{"formula": "Cu3S2F2", "sg": "P21/c", "xc": "r²SCAN", "shear modulus G [GPa]": 17.5, "E-modulus [GPa]": 47.5, "negative ratio of transverse to axial strain": 0.36, "density [g/cm³]": 4.48, "bulk modulus B [GPa]": 41.1, "universal anisotropic index": 5.8}
{"formula": "Ca3NiMnO6", "sg": "R-3c", "xc": "r2SCAN+U", "Pugh ratio (K/G)": 1.68, "speed of longitudinal sound waves [km s⁻¹]": 7.44, "transverse elastic wave velocity vt [km s⁻¹]": 4.28, "average speed of sound [km s⁻¹]": 4.76, "θD [K]": 628, "κL,min [W/m-K]": 1.8}
{"formula": "Gd2Cu2Cd", "sg": "P4/mbm", "xc": "r²SCAN", "magnetic moment per atom [Bohr magnetons per atom]": 3.09}
{"formula": "Rb2KCaCl5", "sg": "Immm", "xc": "r2SCAN+rVV10", "hole eff. mass (b direction) [m_e]": 0.81}